Simulation summary

* Au2ZrSn [P4/mmm]: r²SCAN tin 5p occupation number per atom 2.9, normalized first moment of the occupied Sn 5p projected density of states about EF -3.60 eV